crystal	symmetry	case	method	calculated band gap [eV]	measured
SrNiRuGe2	I-4m2	-3% biaxial strain in the (001) plane	hybrid DFT (HSE06)	0.00	-
tetragonal Al₂PtNi	P4/mmm	-	WC	0.00	-
RbNaAg4Au2S4	C2/m	-	DFT (PBEsol)	1.23	-
rhombohedral Sc₂GeO₄	R3̄m	-	r2SCAN+D3(BJ)	0.00	-
rhombohedral Ga₇As₄Sb₃	R3m	at 4 GPa	hybrid DFT (HSE06)	0.42	-
monoclinic CaN₂Cl₂	C2/m	+2.4% biaxial strain in the (001) plane	evGW@r2SCAN	10.85	-
orthorhombic LaSi₅	Immm	-	DFT (r2SCAN)	0.00	LaSi5 (α): band gap = 0 eV (a metal, no gap)
monoclinic Al₂Sr₃As₄	C2/c	at 0.5 GPa	DFT (PBEsol)	1.08	-
Li2AgInCl6	R3	-	MN15-L	3.06	-
tetragonal Ba₂GeO₄ (barium orthogermanate)	I4/mmm	+2% uniaxial strain along [001], other dimensions held	hybrid DFT (HSE06)	4.08	-
monoclinic PdCaBa	P2₁/m	-	DFT (r2SCAN)	0.00	-
tetragonal ZnBeO₂	I4̄2d	+1.5% biaxial strain in the (100) plane, other dimensions held	SCAN+rVV10	3.15	-
orthorhombic GaKH₂	Cmcm	-	hybrid DFT (HSE06)	1.73	-
rhombohedral Rh₃Y₂Ge	R3̄m	-	hybrid DFT (HSE06)	0.00	-
hexagonal PtS₂ (platinum disulfide)	P6₃mc	-0.8% biaxial strain in the (0001) plane	HSE06+D3(BJ)	1.61	unstrained PtS2 (P-3m1): band gap = 0.95 eV (layer-type structure)
trigonal Fe₂CaBa₃O₉	P3̄m1	-	HISS	2.59	-
tetragonal Mg₂RbKAs₂	P4mm	-	DFT (r2SCAN)	1.66	-
trigonal ordered TiS₁.₅Te₀.₅	P3m1	-	r2SCAN+rVV10	0.00	-
Sn4SeS5	Pm	-	HSE12s	0.00	-
orthorhombic RuTi₅	Cmmm	+2% uniaxial strain along [100]	r2SCAN+SOC	0.00	-
RbSnInBr4Cl2	C2	-2.4% biaxial strain in the (001) plane, other dimensions held	r2SCANh	2.98	-
tetragonal AlB₂P₂As	I4̄m2	-	revM11	5.72	-
tetragonal SnHg₂SiAs₄	I4̄	+2% biaxial strain in the (001) plane, other dimensions held	WC	0.00	-
triclinic PbCuAsO₄	P1̄	+1.5% biaxial strain in the (001) plane, other dimensions held	r2SCAN+SOC	1.98	-